DFT results

- L10 PdPt [No. 123]: GGA-PBE lowest optical phonon at the zone centre (negative if imaginary) 134.0 cm⁻¹
- alpha-iron disilicide, +1.5% strain applied along the [100] axis: GGA-PBE (remark: doubtful: differences from other cells or methods may come from unequal k-meshes, smearings or other settings) lowest optical phonon at the zone centre (negative if imaginary) 218.4 cm⁻¹
- O6SeTe [No. 191]: PET-OMAD-S (machine-learned potential) lowest optical phonon at the zone centre (negative if imaginary) -201.8 cm⁻¹
- InNaO [No. 123]: GGA-PBEsol lowest optical phonon at the zone centre (negative if imaginary) 91.79 cm⁻¹
- BaSr2Hf3O9 [P4/mmm]: GGA-PBEsol lowest optical phonon at the zone centre (negative if imaginary) 12.18 cm⁻¹
- Cd2MgSSe2 [No. 164], lattice parameters set to MgPb2SSe2 values: GGA-PBE lowest optical phonon at the zone centre (negative if imaginary) -114.2 cm⁻¹
- beryllium bromide [No. 72], +3% strain applied along the [001] axis: PBE+D3(BJ) lowest optical phonon at the zone centre (negative if imaginary) 50.41 cm⁻¹, mean electronic relative permittivity 3.090, long-wavelength refractive index (mean over directions) 1.758
- α-cesium lead iodide [No. 221], under 4 GPa: GGA-PBE lowest optical phonon at the zone centre (negative if imaginary) -27.16 cm⁻¹
- C6Cs2IrLiN6 [No. 225], under biaxial strain of +3.6% in the (001) plane: GGA-PBEsol lowest optical phonon at the zone centre (negative if imaginary) -45.90 cm⁻¹, mean electronic relative permittivity 2.627, long-wavelength refractive index (mean over directions) 1.621, birefringence (extraordinary less ordinary index) -0.003
- As4IKO6 [No. 191]: MACE-MPA-0 (machine-learned potential) lowest optical phonon at the zone centre (negative if imaginary) 27.25 cm⁻¹
- IrCo3Si4 [R3]: GFN1-xTB (tight binding) lowest optical phonon at the zone centre (negative if imaginary) 124.6 cm⁻¹
- NbVN2 [Pmm2], +0.8% biaxial strain in the (001) plane: GGA-PBE lowest optical phonon at the zone centre (negative if imaginary) 254.7 cm⁻¹
- Ag2WO4 [Fd-3m], on the lattice of Na2WO4: SevenNet-l3i5 (machine-learned potential) lowest optical phonon at the zone centre (negative if imaginary) 38.03 cm⁻¹
- cubic titanium disulfide, under 2 GPa: GFN1-xTB (tight binding) lowest optical phonon at the zone centre (negative if imaginary) 43.73 cm⁻¹
- ordered Mg0.5Zn0.5O [No. 160], [11-20] axis strained by +2.4%, remaining dimensions unchanged: GGA-PBE lowest optical phonon at the zone centre (negative if imaginary) 123.3 cm⁻¹, mean electronic relative permittivity 3.884
- TiW [No. 221], [111] axis strained by +2.4%, remaining dimensions unchanged: SevenNet-0 (machine-learned potential) lowest optical phonon at the zone centre (negative if imaginary) 147.9 cm⁻¹
- Sb2SeTe2, 2D sheet: GGA-PBE lowest optical phonon at the zone centre (negative if imaginary) 41.84 cm⁻¹
- boron nitride [No. 42], under biaxial strain of -3.6% in the (010) plane: optB88-vdW lowest optical phonon at the zone centre (negative if imaginary) 678.0 cm⁻¹
- PtRhCu2 [C2/m]: SevenNet-0 (machine-learned potential) lowest optical phonon at the zone centre (negative if imaginary) 101.8 cm⁻¹
- Al3Ga2P3As2 [R3m]: PET-OMat-S (machine-learned potential) lowest optical phonon at the zone centre (negative if imaginary) 50.98 cm⁻¹
- InAlAsP [R3m]: GGA-PBEsol lowest optical phonon at the zone centre (negative if imaginary) 66.05 cm⁻¹
- SnPbS2 [P4/mmm], +4.5% shear strain between [110] and [001]: r²SCAN lowest optical phonon at the zone centre (negative if imaginary) -134.2 cm⁻¹
- Zn2TiGeO6 [R3]: rigid-ion Morse (force field) lowest optical phonon at the zone centre (negative if imaginary) 143.1 cm⁻¹
- lithium metathioborate [No. 160], lattice parameters set to LiBSe2 values: GGA-PBEsol lowest optical phonon at the zone centre (negative if imaginary) 37.45 cm⁻¹
- AlCoRuTa [No. 99]: MACE-MPA-0 (machine-learned potential) lowest optical phonon at the zone centre (negative if imaginary) 132.3 cm⁻¹
- GeScInSe4 [I-4m2]: MACE-MPA-0 (machine-learned potential) lowest optical phonon at the zone centre (negative if imaginary) -55.23 cm⁻¹
- Ge3O8Ti [No. 12], lattice parameters set to TiSi3O8 values: GGA-PBE lowest optical phonon at the zone centre (negative if imaginary) 121.9 cm⁻¹, mean electronic relative permittivity 4.799, long-wavelength refractive index (mean over directions) 2.191
- MgNi2O3 [No. 164], under biaxial strain of -3% in the (0001) plane: PET-OMat-S (machine-learned potential) lowest optical phonon at the zone centre (negative if imaginary) 167.4 cm⁻¹
- palladium monosilicide [No. 198], lattice parameters set to CoSi values: PET-MAD-S 1.6 (machine-learned potential) lowest optical phonon at the zone centre (negative if imaginary) 182.5 cm⁻¹
- Ge6Si5Sn [No. 5], under biaxial strain of +1% in the (010) plane: PET-MAD-S 1.6 (machine-learned potential) lowest optical phonon at the zone centre (negative if imaginary) 80.34 cm⁻¹
- C5PbSi4 [No. 160]: GFN1-xTB (tight binding) lowest optical phonon at the zone centre (negative if imaginary) 80.08 cm⁻¹
- ordered Si0.5Ge0.5 [No. 166]: GGA-PBEsol lowest optical phonon at the zone centre (negative if imaginary) 72.95 cm⁻¹